Q: What does r2SCAN give for GeO₄Ti [Pmmm, #47] (temperature: 300, grain: 20)?
A: The lattice contribution to the thermal conductivity at 300 K, maximized over direction (Boltzmann equation, r2SCAN functional) is 18.93 W m-1 K-1, the direction-averaged phonon thermal conductivity of the isotopically pure crystal at 300 K from the Boltzmann transport equation with r2SCAN is 11.81 W m-1 K-1, the 4ph scattering rate Γ_4ph normalised by the total rate for heat-carrying modes at 300 K (BTE with r2SCAN force constants) is 13 % and the Λ50 at 300 K (phonon BTE, r2SCAN) is 12.7 nm.

Q: What does r2SCAN give for AcAlO3 [Pm-3m] (temperature: 300)?
A: The lattice contribution to the thermal conductivity at 300 K, maximized over direction (Boltzmann equation, r2SCAN functional) is 15.78 W m-1 K-1, the smallest principal value of the lattice thermal conductivity tensor at 300 K from the Boltzmann transport equation with r²SCAN is 15.78 W m-1 K-1, the ratio of κL in the most conductive direction to that in the least conductive at 300 K (Boltzmann transport, r²SCAN) is 1.00, the direction-averaged phonon thermal conductivity of the isotopically pure crystal at 300 K from the Boltzmann transport equation with r2SCAN is 15.80 W m-1 K-1, the mode-averaged phonon linewidth normalized by frequency at 300 K with the r2SCAN meta-GGA is 1.5 % and the Λ50 at 300 K (phonon BTE, r2SCAN) is 24.8 nm.